Computed values

formula & symmetry & case & method & remark & lowest zone-centre optic mode frequency (negative when imaginary) [cm^-1] \\
\hline
gamma-TiH & P42/mmc & +2.4% biaxial strain in the (001) plane & WC & - & 199.2 \\
MoSiC2 & P3m1 & +2.4% biaxial strain in the (0001) plane, other dimensions held & PBE & - & 163.9 \\
NbSiC2 & P3m1 & - & PBE & - & 84.45 \\
Pb2SSe & R-3m & at 0.5 GPa & PET-OMat-S (machine-learned potential) & - & 39.93 \\
ordered GeSe$_{0.5}$Te$_{0.5}$ & P4/mmm & - & MACE-MPA-0 (machine-learned potential) & - & -110.6 \\
TiWAl$_{4}$ & Amm2 & - & MACE-MPA-0 (machine-learned potential) & - & 130.2 \\
TiF$_{2}$Br$_{2}$ & Cmmm & +0.8% (010) biaxial strain & MACE-MPA-0+D3(BJ) (machine-learned potential) & - & 35.45 \\
ZrGeTe & P4/nmm & -1.2% uniaxial deformation along [001] & r2SCAN+rVV10 & - & 88.01 \\
cubic perovskite KNbO$_{3}$ & - & +2.4% strain along the [111] axis, no transverse cell relaxation & LDA & - & -164.7 \\
NbN & I4$_{1}$md & - & PBEsol & - & 222.9 \\
Cd2HgS3 & Imm2 & -1.5% biaxial strain in the (001) plane & Stillinger-Weber (force field) & - & 85.71 \\
ordered Hg$_{0.5}$Zn$_{0.5}$Se$_{0.5}$Te$_{0.5}$ & R3m & - & LDA & - & 30.77 \\
Cd2ZnS2Se & I-4m2 & -0.5% biaxial strain in the (001) plane & LDA & - & 37.72 \\
CaF2-type NiSi$_{2}$ & - & strained +2.25% in shear between [001] and [110] & LDA & - & 303.4 \\
AlCu & P4/mmm & -1% biaxial strain in the (110) plane & PET-OMAD-S (machine-learned potential) & doubtful: it relaxed to a cell whose proportions differ from the given one's by over 8% & 223.5 \\
WO3 & Pm-3m & on the lattice of ReO3 & PBE & - & -248.2 \\